Relaxed structures from a DFT study of interstitial Be at the perfect 60° dislocation in Si (Fd-3m)

They can include metastable forms and reference structures, such as a clean host or a free molecule. Learned potentials proposed many of the starting structures, and made any amorphous part.

The defect in the dipole's cell (BeSi576, charge +2), relaxed in r2SCAN:
577
Lattice="18.2425 -18.9558 -1.0481 21.6862 18.9558 0.6063 0 0 15.3992" pbc="T T T"
Si 23.817 -0.411 -0.189
Si 25.957 0.435 -0.204
Si 17.626 -2.762 -0.061
Si 19.823 -16.203 0.013
Si 22.109 -15.403 0.024
Si 22.259 -5.929 0.05
Si 15.477 -3.596 0.007
Si 22.099 -3.564 -0.034
Si 24.308 -2.746 -0.013
Si 15.488 -15.428 0.07
Si 15.639 -13.078 0.138
Si 22.273 -13.035 0.073
Si 24.548 -12.273 0.113
Si 17.846 -12.248 0.09
Si 17.89 -9.889 0.108
Si 24.592 -9.878 0.109
Si 20.102 -9.086 0.082
Si 13.5 -6.829 0.146
Si 20.047 -6.724 0.051
Si 26.839 -6.654 0.123
Si 15.642 -5.949 0.087
Si 29.085 -3.316 0.145
Si 11.298 -3.177 0.143
Si 13.543 -9.146 0.176
Si 26.849 -9.08 0.168
Si 29.093 -5.77 0.188
Si 11.343 -9.873 0.344
Si 10.891 -0.929 0.331
Si 31.53 -2.661 0.363
Si 9.127 -6.139 0.483
Si 32.278 -0.374 0.544
Si 38.796 -0.43 0.519
Si 34.534 0.4 0.534
Si 6.912 -6.779 0.603
Si 9.143 -3.854 0.588
Si 34.953 2.737 0.741
Si 4.988 -2.747 0.757
Si 30.79 3.852 0.921
Si 33.031 6.777 0.886
Si 5.432 -0.412 0.972
Si 7.707 0.309 1.04
Si 1.146 0.411 0.976
Si 30.818 6.138 1.002
Si 8.399 2.618 1.134
Si 28.595 9.871 1.141
Si 29.064 0.912 1.17
Si 28.641 3.154 1.336
Si 10.841 3.287 1.342
Si 10.84 5.741 1.296
Si 26.441 6.8 1.316
Si 13.086 9.057 1.315
Si 26.402 9.125 1.293
Si 24.3 13.067 1.348
Si 17.674 5.911 1.431
Si 24.294 5.934 1.385
Si 13.093 6.631 1.359
Si 19.885 6.708 1.427
Si 19.834 9.071 1.4
Si 15.34 9.86 1.374
Si 22.045 9.876 1.374
Si 22.095 12.236 1.396
Si 15.389 12.256 1.375
Si 17.663 13.016 1.414
Si 24.455 15.418 1.42
Si 15.621 2.724 1.494
Si 22.314 2.744 1.528
Si 17.828 3.546 1.512
Si 24.466 3.583 1.458
Si 17.833 15.384 1.469
Si 20.117 16.184 1.478
Si 13.975 -0.457 1.674
Si 20.537 -0.415 1.722
Si 27.189 -0.308 1.734
Si 16.114 0.388 1.661
Si 22.716 0.403 1.728
Si 18.758 -15.399 1.949
Si 18.754 -3.569 1.88
Si 25.537 -3.505 1.944
Si 14.377 -2.807 1.927
Si 20.938 -2.762 1.869
Si 16.521 -16.238 1.975
Si 18.929 -13.039 2.004
Si 21.168 -12.239 1.998
Si 21.218 -9.872 2.007
Si 16.798 -9.095 2.038
Si 23.457 -9.084 2.024
Si 16.738 -6.742 2.013
Si 23.417 -6.704 1.986
Si 18.923 -5.928 1.968
Si 25.652 -5.89 2.024
Si 12.364 -3.904 2.047
Si 27.781 -2.62 2.003
Si 14.582 -12.256 2.071
Si 14.614 -9.92 2.097
Si 27.972 -9.926 2.112
Si 30.227 -6.626 2.139
Si 12.436 -6.187 2.123
Si 10.238 -9.157 2.307
Si 32.516 -5.888 2.25
Si 32.643 -3.502 2.3
Si 31.171 0.719 2.307
Si 10.231 -6.857 2.367
Si 34.989 -2.768 2.356
Si 8.123 -2.951 2.548
Si 35.51 -0.44 2.46
Si 37.776 0.38 2.464
Si 5.863 -5.963 2.552
Si 5.937 -3.637 2.649
Si 33.966 3.623 2.681
Si 10.845 -0.897 2.776
Si 31.765 2.943 2.778
Si 34.063 5.952 2.78
Si 2.184 -0.4 2.904
Si 4.474 0.404 2.94
Si 8.567 -0.67 2.96
Si 4.951 2.741 2.997
Si 29.716 6.833 2.975
Si 29.7 9.136 3.034
Si 7.298 3.463 3.061
Si 7.418 5.854 3.094
Si 27.551 6.051 3.229
Si 9.707 6.595 3.198
Si 11.961 9.896 3.222
Si 25.31 9.927 3.214
Si 12.149 2.623 3.322
Si 14.284 5.875 3.305
Si 16.518 6.692 3.343
Si 23.189 6.726 3.31
Si 16.479 9.073 3.31
Si 23.136 9.08 3.289
Si 18.718 9.858 3.325
Si 18.771 12.226 3.338
Si 25.345 12.256 3.253
Si 21.011 13.027 3.331
Si 25.552 2.792 3.405
Si 14.396 3.492 3.383
Si 21.179 3.557 3.436
Si 27.633 3.728 3.36
Si 21.006 5.914 3.357
Si 21.187 15.387 3.393
Si 23.43 16.218 3.373
Si 12.69 0.305 3.502
Si 18.994 2.747 3.455
Si 17.222 -0.424 3.628
Si 19.386 0.4 3.619
Si 23.926 -0.397 3.672
Si 26.095 0.487 3.666
Si 22.105 -3.557 3.814
Si 17.635 -2.766 3.795
Si 24.321 -2.743 3.837
Si 19.819 -16.199 3.864
Si 15.47 -15.429 3.908
Si 22.102 -15.396 3.873
Si 22.271 -13.031 3.921
Si 17.844 -12.25 3.938
Si 20.102 -9.085 3.931
Si 20.049 -6.721 3.897
Si 15.642 -5.954 3.942
Si 22.262 -5.924 3.897
Si 15.488 -3.6 3.852
Si 11.221 -2.998 3.857
Si 15.634 -13.075 3.975
Si 24.544 -12.27 3.96
Si 17.89 -9.89 3.956
Si 24.591 -9.877 3.957
Si 26.847 -9.081 4.017
Si 26.836 -6.656 3.972
Si 29.086 -5.77 4.033
Si 29.075 -3.32 3.985
Si 13.547 -9.178 4.055
Si 13.514 -6.868 4.05
Si 11.341 -9.897 4.198
Si 31.497 -2.647 4.202
Si 32.07 -0.318 4.241
Si 9.137 -6.094 4.319
Si 34.406 0.411 4.34
Si 6.924 -6.755 4.444
Si 9.135 -3.796 4.412
Si 38.799 -0.434 4.38
Si 5.013 -2.749 4.622
Si 34.928 2.734 4.57
Si 33.018 6.751 4.739
Si 1.129 0.417 4.825
Si 30.802 3.792 4.781
Si 5.534 -0.424 4.86
Si 30.806 6.09 4.86
Si 7.878 0.288 4.977
Si 8.432 2.624 4.995
Si 28.6 9.892 4.982
Si 26.42 6.861 5.117
Si 26.394 9.171 5.12
Si 10.857 3.295 5.2
Si 10.846 5.745 5.151
Si 24.294 5.942 5.231
Si 13.097 6.633 5.211
Si 13.087 9.058 5.167
Si 19.835 9.07 5.25
Si 15.341 9.86 5.229
Si 22.047 9.876 5.222
Si 22.097 12.236 5.246
Si 15.39 12.254 5.233
Si 24.307 13.059 5.205
Si 15.612 2.724 5.34
Si 28.716 2.982 5.3
Si 24.442 3.588 5.318
Si 17.671 5.908 5.281
Si 19.884 6.705 5.279
Si 17.664 13.012 5.268
Si 17.834 15.377 5.322
Si 24.472 15.414 5.28
Si 20.115 16.182 5.329
Si 22.297 2.75 5.377
Si 17.828 3.54 5.36
Si 13.844 -0.502 5.496
Si 16.011 0.376 5.496
Si 22.715 0.409 5.541
Si 20.551 -0.416 5.552
Si 18.759 -3.572 5.733
Si 20.941 -2.763 5.718
Si 27.238 -0.332 5.664
Si 16.505 -16.234 5.818
Si 18.75 -15.403 5.799
Si 21.166 -12.242 5.85
Si 23.413 -6.709 5.837
Si 18.931 -5.93 5.818
Si 12.292 -3.735 5.81
Si 25.533 -3.515 5.796
Si 14.379 -2.81 5.764
Si 18.925 -13.042 5.854
Si 14.599 -12.271 5.924
Si 21.216 -9.874 5.858
Si 16.804 -9.093 5.888
Si 23.455 -9.089 5.874
Si 16.747 -6.739 5.863
Si 12.388 -6.06 5.939
Si 25.648 -5.897 5.876
Si 27.78 -2.648 5.858
Si 14.632 -9.945 5.956
Si 27.973 -9.92 5.962
Si 30.226 -6.618 5.987
Si 10.241 -9.139 6.144
Si 32.511 -5.87 6.1
Si 32.635 -3.474 6.138
Si 10.222 -6.837 6.206
Si 34.981 -2.758 6.199
Si 35.447 -0.422 6.267
Si 37.741 0.386 6.3
Si 31.361 0.662 6.253
Si 5.88 -5.957 6.405
Si 8.185 -2.95 6.421
Si 29.08 0.882 6.373
Si 5.981 -3.627 6.512
Si 34.003 3.631 6.539
Si 31.819 2.941 6.643
Si 34.079 5.957 6.63
Si 2.168 -0.398 6.732
Si 4.437 0.415 6.749
Si 4.951 2.746 6.837
Si 29.706 6.854 6.808
Si 8.768 -0.726 6.917
Si 7.299 3.478 6.901
Si 7.417 5.864 6.939
Si 29.703 9.154 6.875
Si 27.501 6.181 7.043
Si 9.707 6.602 7.046
Si 27.562 3.899 7.097
Si 23.14 9.085 7.14
Si 11.961 9.902 7.072
Si 25.322 9.914 7.077
Si 25.361 12.25 7.111
Si 12.152 2.592 7.18
Si 25.554 2.792 7.242
Si 14.393 3.482 7.235
Si 14.281 5.867 7.157
Si 21.011 5.914 7.208
Si 16.515 6.686 7.194
Si 23.194 6.731 7.159
Si 16.478 9.067 7.16
Si 18.716 9.854 7.175
Si 18.77 12.221 7.188
Si 21.008 13.022 7.181
Si 21.181 15.382 7.241
Si 23.418 16.22 7.214
Si 18.994 2.746 7.307
Si 21.177 3.554 7.293
Si 17.22 -0.42 7.443
Si 12.753 0.278 7.425
Si 19.397 0.399 7.449
Si 23.815 -0.407 7.511
Si 25.954 0.442 7.491
Si 17.627 -2.762 7.638
Si 19.823 -16.204 7.711
Si 22.109 -15.404 7.723
Si 22.259 -5.928 7.749
Si 15.477 -3.596 7.707
Si 22.1 -3.563 7.665
Si 24.308 -2.743 7.683
Si 15.486 -15.428 7.773
Si 15.64 -13.077 7.835
Si 22.273 -13.036 7.772
Si 24.547 -12.274 7.812
Si 17.846 -12.248 7.79
Si 17.891 -9.889 7.807
Si 24.592 -9.879 7.809
Si 20.102 -9.086 7.782
Si 13.5 -6.829 7.845
Si 20.047 -6.723 7.75
Si 26.837 -6.655 7.822
Si 15.642 -5.949 7.787
Si 29.08 -3.315 7.841
Si 11.299 -3.177 7.842
Si 13.542 -9.147 7.874
Si 26.848 -9.081 7.868
Si 29.09 -5.768 7.887
Si 11.342 -9.874 8.041
Si 10.892 -0.93 8.03
Si 31.514 -2.643 8.072
Si 9.127 -6.139 8.181
Si 38.794 -0.43 8.217
Si 32.216 -0.333 8.176
Si 34.492 0.406 8.242
Si 6.912 -6.776 8.302
Si 9.143 -3.853 8.287
Si 34.951 2.738 8.43
Si 4.989 -2.747 8.455
Si 30.771 3.847 8.591
Si 33.029 6.776 8.575
Si 5.434 -0.412 8.669
Si 7.709 0.309 8.739
Si 1.145 0.409 8.676
Si 30.814 6.135 8.692
Si 28.987 0.925 8.816
Si 8.4 2.618 8.833
Si 28.593 9.874 8.833
Si 28.614 3.17 9.006
Si 10.842 3.287 9.041
Si 10.84 5.741 8.995
Si 26.426 6.828 9.014
Si 13.086 9.057 9.015
Si 26.394 9.145 8.998
Si 24.301 13.066 9.046
Si 17.674 5.911 9.13
Si 24.289 5.939 9.085
Si 13.093 6.631 9.059
Si 19.886 6.707 9.126
Si 19.835 9.07 9.098
Si 15.34 9.86 9.076
Si 22.045 9.876 9.072
Si 22.095 12.235 9.094
Si 15.389 12.257 9.078
Si 17.663 13.016 9.115
Si 24.457 15.417 9.118
Si 15.621 2.723 9.193
Si 22.305 2.746 9.234
Si 17.829 3.545 9.211
Si 24.452 3.587 9.159
Si 17.831 15.384 9.167
Si 20.117 16.184 9.178
Si 13.976 -0.457 9.373
Si 20.535 -0.415 9.422
Si 27.16 -0.312 9.447
Si 16.115 0.387 9.36
Si 22.711 0.405 9.427
Si 18.762 -15.399 9.648
Si 18.754 -3.569 9.579
Si 25.53 -3.506 9.642
Si 14.377 -2.807 9.626
Si 20.938 -2.762 9.567
Si 16.527 -16.239 9.672
Si 18.931 -13.039 9.703
Si 21.17 -12.239 9.698
Si 21.218 -9.872 9.707
Si 16.799 -9.096 9.737
Si 23.456 -9.084 9.723
Si 16.738 -6.743 9.712
Si 23.415 -6.705 9.686
Si 18.923 -5.929 9.667
Si 25.649 -5.89 9.723
Si 12.364 -3.904 9.747
Si 27.771 -2.619 9.698
Si 14.585 -12.256 9.768
Si 14.613 -9.919 9.795
Si 27.972 -9.926 9.811
Si 30.225 -6.626 9.837
Si 12.437 -6.186 9.822
Si 10.238 -9.155 10.003
Si 32.513 -5.885 9.953
Si 32.638 -3.495 9.994
Si 31.096 0.739 10.009
Si 10.231 -6.855 10.066
Si 34.987 -2.768 10.055
Si 35.507 -0.44 10.144
Si 8.123 -2.95 10.247
Si 37.775 0.38 10.162
Si 5.862 -5.961 10.25
Si 5.937 -3.635 10.348
Si 33.988 3.626 10.385
Si 10.846 -0.897 10.476
Si 31.772 2.974 10.46
Si 34.062 5.957 10.471
Si 2.189 -0.401 10.6
Si 4.477 0.404 10.638
Si 29.702 6.847 10.648
Si 8.567 -0.669 10.659
Si 4.953 2.74 10.695
Si 29.697 9.15 10.732
Si 7.3 3.462 10.76
Si 7.419 5.853 10.793
Si 27.537 6.077 10.925
Si 9.708 6.594 10.897
Si 11.96 9.896 10.922
Si 25.306 9.935 10.921
Si 12.149 2.623 11.021
Si 27.616 3.756 11.017
Si 14.285 5.874 11.004
Si 16.519 6.689 11.043
Si 23.185 6.729 11.01
Si 16.481 9.07 11.009
Si 23.134 9.083 10.991
Si 18.719 9.856 11.024
Si 18.773 12.224 11.036
Si 25.343 12.261 10.958
Si 21.013 13.025 11.031
Si 25.543 2.798 11.106
Si 14.396 3.492 11.082
Si 21.172 3.557 11.14
Si 21.003 5.915 11.058
Si 21.19 15.385 11.091
Si 23.432 16.217 11.072
Si 12.691 0.305 11.201
Si 18.99 2.746 11.157
Si 17.22 -0.425 11.328
Si 19.384 0.4 11.319
Si 23.914 -0.395 11.378
Si 26.078 0.491 11.366
Si 22.103 -3.556 11.514
Si 17.634 -2.767 11.495
Si 24.319 -2.741 11.537
Si 19.824 -16.199 11.562
Si 15.487 -15.423 11.606
Si 22.106 -15.396 11.572
Si 22.272 -13.031 11.621
Si 17.847 -12.248 11.637
Si 20.103 -9.085 11.63
Si 20.049 -6.72 11.597
Si 15.642 -5.955 11.642
Si 22.262 -5.924 11.597
Si 15.487 -3.601 11.552
Si 11.221 -2.997 11.557
Si 15.636 -13.071 11.674
Si 24.546 -12.269 11.659
Si 17.89 -9.888 11.655
Si 24.591 -9.877 11.657
Si 26.847 -9.081 11.716
Si 13.512 -6.867 11.75
Si 26.833 -6.656 11.67
Si 29.085 -5.774 11.733
Si 29.058 -3.322 11.681
Si 13.549 -9.177 11.754
Si 11.339 -9.888 11.898
Si 31.476 -2.657 11.9
Si 32.107 -0.324 11.936
Si 9.136 -6.093 12.019
Si 34.441 0.424 12.039
Si 6.922 -6.75 12.144
Si 9.135 -3.795 12.112
Si 38.808 -0.436 12.072
Be 30.565 1.622 12.185
Si 5.013 -2.748 12.322
Si 34.948 2.741 12.273
Si 33.037 6.757 12.438
Si 1.135 0.416 12.52
Si 30.832 3.881 12.504
Si 5.535 -0.424 12.56
Si 30.8 6.184 12.553
Si 7.879 0.288 12.677
Si 8.433 2.624 12.694
Si 28.596 9.898 12.682
Si 10.846 5.745 12.85
Si 26.416 6.861 12.822
Si 26.392 9.173 12.825
Si 28.721 2.984 12.931
Si 10.857 3.295 12.9
Si 24.289 5.945 12.931
Si 13.097 6.632 12.91
Si 13.087 9.057 12.866
Si 15.342 9.856 12.926
Si 22.046 9.876 12.924
Si 15.393 12.249 12.928
Si 22.097 12.236 12.947
Si 24.306 13.062 12.909
Si 15.61 2.723 13.04
Si 24.438 3.591 13.018
Si 17.671 5.907 12.982
Si 19.883 6.705 12.98
Si 19.834 9.07 12.95
Si 17.666 13.01 12.965
Si 17.838 15.374 13.017
Si 24.472 15.416 12.982
Si 20.119 16.18 13.026
Si 22.294 2.75 13.079
Si 17.825 3.539 13.062
Si 13.843 -0.503 13.196
Si 16.01 0.376 13.196
Si 22.708 0.408 13.246
Si 20.545 -0.417 13.255
Si 18.757 -3.574 13.433
Si 20.94 -2.764 13.418
Si 27.227 -0.333 13.356
Si 16.514 -16.233 13.519
Si 18.756 -15.401 13.497
Si 21.167 -12.241 13.549
Si 23.413 -6.708 13.537
Si 18.929 -5.932 13.519
Si 12.292 -3.735 13.51
Si 25.529 -3.514 13.497
Si 14.379 -2.81 13.464
Si 18.927 -13.041 13.554
Si 14.596 -12.277 13.625
Si 21.216 -9.873 13.557
Si 16.801 -9.097 13.588
Si 23.455 -9.088 13.574
Si 16.745 -6.742 13.563
Si 12.388 -6.06 13.639
Si 25.649 -5.896 13.576
Si 27.779 -2.649 13.563
Si 14.628 -9.949 13.657
Si 27.973 -9.921 13.661
Si 30.226 -6.62 13.685
Si 10.242 -9.138 13.848
Si 32.513 -5.876 13.791
Si 32.641 -3.48 13.83
Si 10.221 -6.835 13.907
Si 34.988 -2.764 13.893
Si 35.472 -0.431 13.963
Si 37.759 0.386 13.992
Si 31.411 0.604 14.019
Si 5.88 -5.956 14.107
Si 8.184 -2.95 14.121
Si 29.09 0.852 14.083
Si 5.981 -3.626 14.213
Si 34.012 3.62 14.238
Si 34.071 5.951 14.338
Si 2.169 -0.397 14.431
Si 4.438 0.415 14.448
Si 31.815 2.939 14.361
Si 4.951 2.746 14.538
Si 29.702 6.864 14.527
Si 8.767 -0.726 14.618
Si 7.299 3.478 14.601
Si 7.418 5.864 14.639
Si 29.701 9.166 14.575
Si 27.508 6.148 14.73
Si 9.707 6.601 14.746
Si 27.591 3.856 14.821
Si 23.139 9.085 14.842
Si 11.961 9.9 14.77
Si 25.323 9.912 14.782
Si 25.361 12.249 14.814
Si 12.151 2.591 14.88
Si 25.561 2.78 14.928
Si 14.392 3.482 14.936
Si 14.281 5.867 14.857
Si 21.011 5.914 14.909
Si 16.515 6.685 14.894
Si 23.194 6.731 14.863
Si 16.478 9.065 14.859
Si 18.716 9.854 14.875
Si 18.77 12.221 14.888
Si 21.008 13.022 14.881
Si 21.182 15.382 14.94
Si 23.418 16.222 14.915
Si 18.993 2.746 15.008
Si 21.176 3.554 14.994
Si 17.218 -0.42 15.144
Si 12.752 0.278 15.125
Si 19.394 0.399 15.151
